Calculated properties

[LDA on r2SCAN+rVV10 geometries] freestanding anatase (I41/amd) TiO2 (001) slab with 6 cation layers, 2×2 in-plane cell, uptake of 6 HF per face per 57 Å² (remark: not checked against measurements; these methods wrongly put other TiO2 phases below rutile): 0 K formation energy E_f relative to bulk rutile (P42/mnm) and HF(g) = -484.2 meV per cation, E_rel of the parent bulk (ref. bulk rutile, P42/mnm) = -35.8 meV per cation